Simulation summary

1. IrCu in Cmmm: SevenNet-l3i5 (machine-learned potential) enthalpy of formation 0.2 eV atom⁻¹
2. WSnS₂Se₂ in P3m1: MACE-MPA-0 (machine-learned potential) (remark: doubtful: it includes the strain energy of another functional's geometry) enthalpy of formation -0.3 eV atom⁻¹
3. Nb₃Hf₂SiCN₃ in Imm2: PET-MAD-S 1.6 (machine-learned potential) enthalpy of formation -1.0 eV atom⁻¹
4. Mg2Mn3O8 in Pmn21: PBE+U enthalpy of formation -2.3 eV atom⁻¹